First-principles data

Crystal  Space group  System  Method  Remark  Cell volume per atom [A^3/atom]
MnNi2CuN  No. 123  -  r2SCAN meta-GGA  not the ground state  11
RbNa2H3  No. 71  +0.75% uniaxial strain along [001]  DFT-LDA  -  17